According to DFT (PBEsol), In$_{2}$AlGaSe$_{4}$ [No. 5] has a cell volume per atom of 25.0 Å³/atom.

According to SevenNet-l3i5 (machine-learned potential), La$_{2}$Ru$_{3}$Fe [No. 166] (remark: without LO-TO splitting) has a highest optical phonon frequency at Γ of 155 cm^-1.

At the SOGGA level, MgHg$_{2}$Te$_{3}$ [No. 119] shows a Hill-averaged shear modulus G$_{H}$ of 12.75 GPa, a modulus of elasticity (Hill average) of 34.65 GPa, an elastic stiffness constant C$_{11}$ of 63.83 GPa, an elastic stiffness constant C$_{12}$ of 24.94 GPa and an elastic stiffness constant C$_{13}$ of 35.48 GPa.

According to HSE06+D3, HgPtCl$_{6}$ [No. 12] (under uniaxial strain of +1.5% in the [001] direction) has a cell length a of 6.401 angstrom, a length of lattice vector b of 10.63 angstrom, a unit cell dimension c of 6.453 angstrom, a crystallographic density D$_{x}$ of 4.901 g/cc, an average nearest-neighbor distance of 2.349 angstrom and a shortest center-to-vertex distance in the Hg coordination polyhedron of 2.596 angstrom.

According to DFT (PBEsol), HfZr$_{3}$N [No. 221] has an enthalpy of formation of -0.80 eV/atom.

According to DFT (PBEsol), ordered Sn$_{0.5}$Si$_{0.5}$O$_{2}$ [No. 88] has a lowest optical phonon frequency at Γ (imaginary shown as negative) of 148.6 cm^-1, an average ε$_{∞}$ of 4.527, a long-wavelength index of refraction (isotropic average) of 2.128 and a Δn (n$_{e}$ − n$_{o}$) of 0.017.

According to hybrid DFT (HSE06), Ag$_{2}$ScBSe$_{4}$ [No. 82] has an enthalpy of formation of -0.64 eV/atom.

At the DFT (PBEsol) level, TiVMo2N2 [Imm2] shows a longitudinal wave velocity of the polycrystalline aggregate of 7.717 km/s, a S-wave velocity of the polycrystalline material of 4.361 km/s and an elastic-constant Debye temperature T$_{D}$ of 644.5 K.

According to DFT (PBEsol), NbTa$_{2}$Mo$_{5}$ [No. 139] has an enthalpy of formation of -0.14 eV/atom.

At the HSE12s level, Ta$_{2}$P$_{3}$ [No. 187] (same cell size and shape as Mo$_{2}$P$_{3}$) (remark: without LO-TO splitting) shows a highest optical phonon frequency at Γ of 691 cm^-1.

At the rev-vdW-DF2 level, Hf2ZrSe4Te2 [P3m1] shows an average DOS within approximately ±0.2 eV of the Fermi level of 0.232 states/eV per atom.

According to hybrid DFT (HSE06), CdHg5Te6 [P3m1] (+0.8% uniaxial strain along [0001]) has a total energy per atom referenced to zero strain of 0.377 meV atom⁻¹ and a uniaxial normal stress (compression negative) of 0.430 GPa.

At the HSEsol level, NbCo$_{3}$Al$_{2}$ [No. 123] (at 10 GPa) shows a cell volume per atom of 11.2 Å³/atom.

According to hybrid DFT (HSE06), orthorhombic WSnO$_{4}$ (+1.5% biaxial strain parallel to (100)) (remark: doubtful: two programs disagree under PBEsol) has a computed E$_{g}$^dir of 2.514 eV. When unstrained WSnO4 (β, cubic, P213) is measured, the band gap is 2.6 eV.

According to hybrid DFT (HSE06), LaCa$_{4}$Mg [No. 123] (remark: without LO-TO splitting) has a highest optical phonon frequency at Γ of 184 cm^-1.

At the MACE-MPA-0 (machine-learned potential) level, HfPd4Au [F-43m] (remark: without LO-TO splitting) shows a highest optical phonon frequency at Γ of 311 cm^-1.

At the DFT (PBEsol) level, TiNbMo$_{2}$ [No. 225] shows a crystallographic density D$_{x}$ of 8.767 g/cc, an average nearest-neighbor distance of 2.735 angstrom, a cell length a of 6.317 angstrom and a Mo-site bond length averaged over the 8 nearest neighbours of 2.735 angstrom.

According to PET-OMat-S (machine-learned potential), wurtzite-derived Mg$_{2}$PN$_{3}$ (+1% biaxial strain parallel to (100)) has a total energy per atom referenced to zero strain of 1.806 meV atom⁻¹ and an average in-plane stress (tensile positive) of 2.658 GPa.

At the AM05 level, NaAuBaTeSe [No. 3] (under uniaxial strain of -2.4% in the [010] direction, other dimensions fixed) shows a computed E$_{g}$^dir of 2.412 eV.

According to DFT (r2SCAN), In$_{2}$Al$_{5}$Sb$_{7}$ [No. 160] has a S-wave velocity of the polycrystalline material of 2.502 km/s and an elastic-constant Debye temperature T$_{D}$ of 263.6 K.

According to HSE12+SOC, BaZnGe [No. 129] has a computed E$_{g}$ of 0.00 eV.

According to DFT (PBEsol), TaAl$_{2}$W$_{3}$ [No. 123] (remark: without LO-TO splitting) has a highest optical phonon frequency at Γ of 353 cm^-1.

According to DFT (r2SCAN), TiMoGe [No. 129] has an average DOS within approximately ±0.2 eV of the Fermi level of 0.769 states/eV per atom.

According to optB88-vdW, ordered Hf$_{0.5}$Ti$_{0.5}$Se$_{2}$ [No. 10] (+2% biaxial strain parallel to (100), zero out-of-plane strain) has a total energy per atom referenced to zero strain of 7.823 meV atom⁻¹ and an average in-plane stress (tensile positive) of 2.560 GPa.